DFT results

According to MACE-MPA-0 (machine-learned potential), orthorhombic BaCa2Sn (Cmcm, No. 63) (biaxially strained by +0.8% in the (001) plane) (remark: doubtful: it relaxed to a cell whose proportions differ from the given one's by over 8%) has an energy relative to the unstrained cell of 0.704 meV/atom and a mean in-plane stress, positive in tension of 0.348 GPa.

At the Stillinger-Weber (force field) level, rhombohedral ordered Cd0.875Zn0.125Se0.125Te0.875 (R3m, No. 160) ((0001)-plane biaxial strain: +2%, cell clamped out of plane) shows an energy relative to the unstrained cell of 8.553 meV/atom and a mean in-plane stress, positive in tension of 2.041 GPa.

According to SevenNet-l3i5 (machine-learned potential), tetragonal Hf2Ge (I4/mcm, No. 140) (biaxially strained by -1.6% in the (110) plane) has an energy relative to the unstrained cell of 8.251 meV/atom and a mean in-plane stress, positive in tension of -4.389 GPa.

According to PBEsol, rhombohedral ZnGa2SnO6 (R3, No. 146) (+3% strain along [11-20], no Poisson relaxation) has an energy relative to the unstrained cell of 8.918 meV/atom and a uniaxial stress, positive in tension of 9.180 GPa.

According to r2SCAN, trigonal In3NP2 (P3m1, No. 156) (biaxially strained by +1.6% in the (0001) plane) has an energy relative to the unstrained cell of 5.093 meV/atom and a mean in-plane stress, positive in tension of 2.369 GPa.

At the PET-OMAD-S (machine-learned potential) level, Ti3Ga4 (Immm) (-1% uniaxial strain along [100]) shows an energy relative to the unstrained cell of 0.581 meV/atom and a uniaxial stress, positive in tension of -1.184 GPa.

According to PET-MAD-S 1.6 (machine-learned potential), triclinic CaGe2O5 (P-1, No. 2) (biaxially strained by +1% in the (010) plane) has an energy relative to the unstrained cell of 2.048 meV/atom and a mean in-plane stress, positive in tension of 2.826 GPa.

At the GFN1-xTB (tight binding) level, trigonal In4GaAlN6 (P3, No. 143) (+4.5% shear, axes [11-20] and [1-100]) shows an energy relative to the unstrained cell of 3.308 meV/atom and a shear stress of 1.578 GPa.